Calculated properties

[r²SCAN] Mg3B7O13F boracite: high-frequency dielectric constant ε∞ = 2.57, ε_ion = 3.44, refraction index = 1.60, optical birefringence = 0.025, optical reflectivity at photon energies below Eg = 0.054, electronic contribution to the polarizability = 17.9 Å³ per formula unit
[HSE] Li2SnSe3 [Cc, #9]: high-frequency dielectric constant ε∞ = 5.04, refraction index = 2.24, optical birefringence = 0.112, optical reflectivity at photon energies below Eg = 0.147, electronic contribution to the polarizability = 20.7 Å³ per formula unit
[HSE] natisite-type Li2VSiO5: high-frequency dielectric constant ε∞ = 3.19, refraction index = 1.78, optical birefringence = 0.044, optical reflectivity at photon energies below Eg = 0.079, electronic contribution to the polarizability = 9.01 Å³ per formula unit
[HSE] Ti3NbO8 [C2/m, #12]: high-frequency dielectric constant ε∞ = 6.41, refraction index = 2.53, optical birefringence = 0.473, optical reflectivity at photon energies below Eg = 0.188, electronic contribution to the polarizability = 20.1 Å³ per formula unit
[r²SCAN and r²SCAN+rVV10] KAlH4P4O14 [P-1]: high-frequency dielectric constant ε∞ = 2.42, ε_ion = 2.86, refraction index = 1.55, optical birefringence = 0.051, optical reflectivity at photon energies below Eg = 0.047, electronic contribution to the polarizability = 20.0 Å³ per formula unit
[r²SCAN and HSE06] Sr2PdIrO6 [C2/m, #12]: high-frequency dielectric constant ε∞ = 6.71, ε_ion = 9.50, refraction index = 2.59, optical birefringence = 0.435, optical reflectivity at photon energies below Eg = 0.196, electronic contribution to the polarizability = 21.2 Å³ per formula unit
[HSE] La3Ta2N5S2 [I4/mmm, #139]: high-frequency dielectric constant ε∞ = 9.00, refraction index = 3.00, optical birefringence = 0.298, optical reflectivity at photon energies below Eg = 0.250, electronic contribution to the polarizability = 33.8 Å³ per formula unit
[HSE] Ba2CuAlF9 [P21, #4]: high-frequency dielectric constant ε∞ = 2.27, refraction index = 1.51, optical birefringence = 0.014, optical reflectivity at photon energies below Eg = 0.041, electronic contribution to the polarizability = 12.9 Å³ per formula unit
[HSE] SrIn2Te2Se2 [Cccm, #66]: high-frequency dielectric constant ε∞ = 6.76, refraction index = 2.60, optical birefringence = 0.522, optical reflectivity at photon energies below Eg = 0.198, electronic contribution to the polarizability = 35.9 Å³ per formula unit
[HSE] MgZn2WN4 [I-42m, #121]: high-frequency dielectric constant ε∞ = 5.48, refraction index = 2.34, optical birefringence = 0.129, optical reflectivity at photon energies below Eg = 0.161, electronic contribution to the polarizability = 14.2 Å³ per formula unit
[r²SCAN] CaAg2O4 [I41/a]: high-frequency dielectric constant ε∞ = 7.41, ε_ion = 4.09, refraction index = 2.72, optical birefringence = 0.515, optical reflectivity at photon energies below Eg = 0.214, electronic contribution to the polarizability = 14.4 Å³ per formula unit
[HSE] CrAsO4 [Cmmm, #65]: high-frequency dielectric constant ε∞ = 4.58, refraction index = 2.14, optical birefringence = 0.190, optical reflectivity at photon energies below Eg = 0.132, electronic contribution to the polarizability = 7.42 Å³ per formula unit
[HSE] CuSO4·5H2O [P-1]: high-frequency dielectric constant ε∞ = 2.36, refraction index = 1.54, optical birefringence = 0.033, optical reflectivity at photon energies below Eg = 0.045, electronic contribution to the polarizability = 12.9 Å³ per formula unit; vs expt.: refractive index = 1.5 (chalcanthite), size of the birefringence = 0.03 (chalcanthite, at 589 nm)
[r²SCAN and r²SCAN+rVV10] Ga2Te5 [I4/m, #87]: high-frequency dielectric constant ε∞ = 13.1, ε_ion = 8.82, refraction index = 3.61, optical birefringence = 0.643, optical reflectivity at photon energies below Eg = 0.321, electronic contribution to the polarizability = 42.1 Å³ per formula unit
[r²SCAN and r²SCAN+rVV10] In3SiF7 [Cm, #8] (remark: has imaginary modes): high-frequency dielectric constant ε∞ = 3.86, refraction index = 1.96, optical birefringence = 0.160, optical reflectivity at photon energies below Eg = 0.106, electronic contribution to the polarizability = 21.3 Å³ per formula unit, highest polar longitudinal optical phonon frequency = 763 cm-1
[r²SCAN] SiO2 [P6322, #182] (remark: has imaginary modes): high-frequency dielectric constant ε∞ = 2.09, refraction index = 1.45, optical birefringence = 0.004, optical reflectivity at photon energies below Eg = 0.033, electronic contribution to the polarizability = 2.99 Å³ per formula unit, highest polar longitudinal optical phonon frequency = 1290 cm-1; vs expt.: SiO2 (cristobalite): refractive index = 1.487 (at 589 nm); SiO2 (phase not stated): electronic permittivity = 2.3 (square of refractive index); SiO2 (quartz, P3121): size of the birefringence = 0.009 (amethyst quartz)